Calculated properties

RPBE//rev-vdW-DF2 run on I-precovered Rh(111) (3.8 I per nm²) with adsorbed Rh(CH2CHCH2)3, in-plane cell area 1.57 nm² (remark: the same calculation in rev-vdW-DF2 missed its lab check on clean surfaces) finished: adsorption energy, with more negative values meaning stronger binding = 0.71 eV
RPBE//rev-vdW-DF2 run on MoO2(C5H7O2)2 on the Mo(321) surface precovered with 7.8 O per nm², 1.67 nm² cell, acac: acetylacetonate (remark: the same calculation in rev-vdW-DF2 missed its lab check on clean surfaces) finished: adsorption energy, with more negative values meaning stronger binding = -0.83 eV
rev-vdW-DF2 run on F-precovered Ir(211) (12.8 F per nm²) with adsorbed Si2H6, in-plane cell area 1.09 nm² (remark: this method missed its lab check on clean surfaces; the layer rearranges into a higher form than its reference, and a lower one may exist; a pose with a barely broken bond is lower; an adsorbed state may be short-lived; it may split as it lands) finished: adsorption energy, with more negative values meaning stronger binding = -1.08 eV
rev-vdW-DF2 run on AlH(CH3)2 adsorbed on Al-terminated Al3Ti(110) with 17.1 × 10¹⁴ atoms/cm² of predeposited Al, in-plane cell area 1.4 nm² (remark: this method missed its lab check on clean surfaces) finished: adsorption energy, with more negative values meaning stronger binding = -1.19 eV
RPBE-D3//r2SCAN+rVV10 run on Ru(EtCp)2 adsorbed on fluorinated monoclinic HfO2(001), with 7.6 bridging F per nm², coverage 0.95 per nm², intact (remark: not checked against measurements; one of several forms of this termination; the surface is metastable, as it has a lower form) finished: E_ad (negative values indicate attraction to the surface) = -0.86 eV
optB88-vdW//rev-vdW-DF2 run on HCOOH adsorbed on a (0001) ruthenium surface already carrying 2.5 acetylacetonate groups per square nanometer, 1.59 nm² cell, acac: acetylacetonate (remark: the same calculation in rev-vdW-DF2 missed its lab check on clean surfaces) finished: adsorption energy, with more negative values meaning stronger binding = -0.75 eV
rev-vdW-DF2 run on Si3H8 on Si-terminated TaSi2(10-12) with 7.9 Cl atoms per nm² preadsorbed, in-plane cell area 1.53 nm² (remark: this method missed its lab check on clean surfaces; the surface itself rearranges; the layer rearranges into a lower form than its reference; an adsorbed state may be short-lived; it may split as it lands; may include a further rebuilding of the surface) finished: adsorption energy, with more negative values meaning stronger binding = -0.41 eV
r2SCAN+rVV10 run on GaMe3 adsorbed on fluorinated wurtzite ZnO(0001), with 5.6 bridging F per nm², intact molecule, surface coverage 0.92 nm^-2 (remark: not checked against measurements; the slab has an unscreened polarization field) finished: E_ad (negative values indicate attraction to the surface) = -1.34 eV
r2SCAN+rVV10//rev-vdW-DF2 run on H2 adsorbed on Al-terminated γ-TiAl(110) precovered with 10.2 CH3 per nm², in-plane cell area 1.37 nm² (remark: the same calculation in rev-vdW-DF2 missed its lab check on clean surfaces; the surface itself rearranges; the layer rearranges into a lower form than its reference; the layer has a lower arrangement that the search missed; may include a further rebuilding of the surface; the slab's lower magnetic state isn't used) finished: adsorption energy, with more negative values meaning stronger binding = -0.09 eV, ΔΔE_ads vs. clean surface (positive = weaker binding) = -0.05 eV
rev-vdW-DF2 run on SiHCl3_ad on the Si termination of tetragonal WSi2(112) already bearing Cl adatoms at an areal density of 8.0 nm⁻², in-plane cell area 1.24 nm² (remark: this method missed its lab check on clean surfaces; the surface itself rearranges; the layer rearranges into a lower form than its reference; may include a further rebuilding of the surface) finished: adsorption energy, with more negative values meaning stronger binding = -0.40 eV, ΔΔE_ads vs. clean surface (positive = weaker binding) = 0.00 eV
optB88-vdW//rev-vdW-DF2 run on Ti(N(CH3)2)4 adsorbed on the Si/Ti-terminated (0001) surface of Ti5Si3 (remark: the same calculation in rev-vdW-DF2 missed its lab check) finished: adsorption energy, with more negative values meaning stronger binding = -3.38 eV, ΔE_f [Ti(s), CH4(g), NH3(g), H2(g) reference] = 2.08 eV
rev-vdW-DF2 run on Sc(N(CH3)2)3 adsorbed on Al/Sc-terminated Al3Sc(111) precovered with 5.4 C2H5 per nm², 2.03 nm² cell (remark: this method missed its lab check on clean surfaces) finished: adsorption energy, with more negative values meaning stronger binding = -0.95 eV
RPBE//rev-vdW-DF2 run on Al(CH3)2I on Al-terminated D0₂₃-ZrAl3(110) (remark: the same calculation in rev-vdW-DF2 missed its lab check; some starts fell apart, so it may be short-lived) finished: adsorption energy, with more negative values meaning stronger binding = -0.55 eV, ΔE_f [Al(s), CH4(g), HI(g), H2(g) reference] = -0.20 eV
ωB97M-V//r2SCAN+rVV10 run on HNMe2 adsorbed on 4H-SiC(000-1), with one H on each top C atom, intact molecule, surface coverage 1.02 nm^-2 (remark: not checked against measurements) finished: E_ad (negative values indicate attraction to the surface) = -0.36 eV
ωB97M-V//r2SCAN+rVV10 run on TaCl5 on the pristine bixbyite In2O3 (111) surface, intact molecule, surface coverage 0.56 nm^-2 (remark: not checked against measurements; partly dissociated, with a bond stretched by over 18%; at best metastable, as a reacted form is lower in r2SCAN+rVV10) finished: E_ad (negative values indicate attraction to the surface) = -3.29 eV
rev-vdW-DF2 run on atomic Cl adsorbed on Co/Si-terminated CoSi(100) precovered with 6.8 CH3 per nm², in-plane cell area 1.17 nm² (remark: this method missed its lab check on clean surfaces) finished: adsorption energy, with more negative values meaning stronger binding = -3.07 eV, ΔΔE_ads vs. clean surface (positive = weaker binding) = 0.38 eV
ωB97M-V//r2SCAN+rVV10 run on O2 on GaN(10-10) (F on every top Ga, H on every top N, one each), intact molecule, surface coverage 1.01 nm^-2 (remark: not checked against measurements; at best metastable, as a reacted form is lower in r2SCAN+rVV10) finished: E_ad (negative values indicate attraction to the surface) = -0.19 eV
HSE06-D3//r2SCAN+rVV10 run on EtSH adsorbed on bare zinc-blende ZnS(110), intact molecule, surface coverage 0.82 nm^-2 (remark: the same calculation in r2SCAN+rVV10 missed its lab check) finished: E_ad (negative values indicate attraction to the surface) = -1.12 eV
r2SCAN+rVV10//rev-vdW-DF2 run on SiHBr3 adsorbed on Si-terminated Mo5Si3(110) (remark: the same calculation in rev-vdW-DF2 missed its lab check) finished: adsorption energy, with more negative values meaning stronger binding = -0.54 eV, formation energy E_f with respect to gaseous HBr, SiH4 and H2 = -2.94 eV
ωB97M-V//r2SCAN+rVV10 run on HNMe2 adsorbed on bare Si(111), with adatoms and rest atoms (2×2), coverage 0.65 per nm², intact (remark: the same calculation in r2SCAN+rVV10 missed its lab check) finished: E_ad (negative values indicate attraction to the surface) = -1.55 eV
rev-vdW-DF2 run on SiI3OCH(CH2N(CH3)2)(CH3) adsorbed on Ni/Si-terminated NiSi(111) precovered with 10.4 O per nm², in-plane cell area 1.54 nm² (remark: this method missed its lab check on clean surfaces; the surface itself rearranges; the layer rearranges into a lower form than its reference; an adsorbed state may be short-lived; the layer has a lower arrangement that the search missed; may include a further rebuilding of the surface) finished: adsorption energy, with more negative values meaning stronger binding = -2.27 eV
rev-vdW-DF2//r2SCAN+rVV10 run on SiF4 adsorbed on low-cristobalite SiO2(101) with a surface F density of 4.9 nm⁻², intact molecule, surface coverage 0.61 nm^-2 (remark: not checked against measurements) finished: E_ad (negative values indicate attraction to the surface) = -0.21 eV
rev-vdW-DF2//r2SCAN+rVV10 run on adsorbed BCl3 on clean InAs(110), intact molecule, surface coverage 0.64 nm^-2 (remark: the same calculation in r2SCAN+rVV10 missed its lab check) finished: E_ad (negative values indicate attraction to the surface) = -0.96 eV
rev-vdW-DF2 run on HCl on Si-terminated NbSi2(10-12) with 5.2 Cl atoms per nm² preadsorbed, in-plane cell area 1.53 nm² (remark: this method missed its lab check on clean surfaces) finished: adsorption energy, with more negative values meaning stronger binding = -0.34 eV, ΔΔE_ads vs. clean surface (positive = weaker binding) = -0.10 eV
r2SCAN+rVV10//rev-vdW-DF2 run on AlCl adsorbed on (110)-oriented, Al/Co-terminated CoAl after prior adsorption of 5.5 P atoms per nm², in-plane cell area 0.91 nm² (remark: the same calculation in rev-vdW-DF2 missed its lab check on clean surfaces; the energy of spin polarization is rev-vdW-DF2's; the slab's lower magnetic state isn't used) finished: adsorption energy, with more negative values meaning stronger binding = -3.37 eV, ΔΔE_ads vs. clean surface (positive = weaker binding) = 0.16 eV
r2SCAN+rVV10//rev-vdW-DF2 run on cyclo[CH2CH2CH2CH2CH2CH2] adsorbed on a Mo/Si-terminated tetragonal MoSi2(110) slab (remark: the same calculation in rev-vdW-DF2 missed its lab check) finished: adsorption energy, with more negative values meaning stronger binding = -0.71 eV, ΔE_f [CH4(g)/H2(g) reference] = 3.63 eV
rev-vdW-DF2//r2SCAN+rVV10 run on SiH3(NMe2) adsorbed on AlN(0001), with OH on three in four of the top Al atoms and H2O on the rest, intact molecule, surface coverage 1.00 nm^-2 (remark: not checked against measurements; the slab has an unscreened polarization field; the surface is metastable, as it has a lower form; at best metastable, as a reacted form is lower in r2SCAN+rVV10) finished: E_ad (negative values indicate attraction to the surface) = -0.52 eV
r2SCAN+rVV10//rev-vdW-DF2 run on SiCl2 on Si-terminated Mo3Si(110) with 11.8 O atoms per nm² preadsorbed, in-plane cell area 1.35 nm² (remark: the same calculation in rev-vdW-DF2 missed its lab check on clean surfaces; the surface itself rearranges; the layer rearranges into a higher form than its reference, and a lower one may exist; the layer has a lower arrangement that the search missed) finished: adsorption energy, with more negative values meaning stronger binding = -2.32 eV, ΔΔE_ads vs. clean surface (positive = weaker binding) = 0.36 eV
r2SCAN+rVV10 run on Ni(111) with adsorbed CF4 and no other surface species or termination layer, intact molecule, surface coverage 1.20 nm^-2 (remark: this method missed its lab check) finished: E_ad (negative values indicate attraction to the surface) = -0.23 eV
r2SCAN+rVV10//rev-vdW-DF2 run on Ni(CH2CHCH2)2 adsorbed on Ni-terminated δ-Ni2Si(100) (axes b < a < c) precovered with 2.9 CH2CHCH2 per nm², 1.05 nm² cell (remark: the same calculation in rev-vdW-DF2 missed its lab check on clean surfaces) finished: adsorption energy, with more negative values meaning stronger binding = -1.01 eV, ΔΔE_ads vs. clean surface (positive = weaker binding) = 2.35 eV
RPBE-D3//r2SCAN+rVV10 run on iPrOH adsorbed on bare In0.5Ga0.5As(110), intact molecule, surface coverage 0.69 nm^-2 (remark: the same calculation in r2SCAN+rVV10 missed its lab check; the alloy is an ordered stand-in) finished: E_ad (negative values indicate attraction to the surface) = -0.84 eV
RPBE-D3//r2SCAN+rVV10 run on W(NtBu)2(NMe2)2 adsorbed on a free monolayer of WS2, intact molecule, surface coverage 0.72 nm^-2 (remark: not checked against measurements) finished: E_ad (negative values indicate attraction to the surface) = -0.99 eV